Computed values

| compound | symmetry | theory | mean electron effective mass [m_e] |
|---|---|---|---|
| Hf<sub>3</sub>SSe<sub>5</sub> | R3 | LDA | 0.45 |